Calculated properties

Formula, Space group, System, Method, Lowest optical phonon at the zone centre (negative if imaginary) [cm⁻¹]
SrMgSe2, R-3m, +0.75% biaxial strain in the (0001) plane, PET-OMat-S+D3(BJ) (machine-learned potential), 117.8